{"compound": "Ti2CP", "space_group": "P63/mmc", "method": "isotropic Eliashberg theory in PBEsol", "superconducting critical temperature T_c from the isotropic Eliashberg equations [K]": 8.1}
{"compound": "Zr3B5C", "space_group": "P-62m", "method": "DFT-r2SCAN", "ΔH_f [eV atom⁻¹]": -0.84}
{"compound": "fluorite-type Sn2Pt", "space_group": "No. 225", "method": "DFT-r2SCAN", "ΔH_f [eV atom⁻¹]": -0.44}
{"compound": "hexagonal lithium phosphide", "space_group": "No. 194", "method": "time-dependent LDA", "main EELS peak energy (TDDFT) [eV]": 14.8}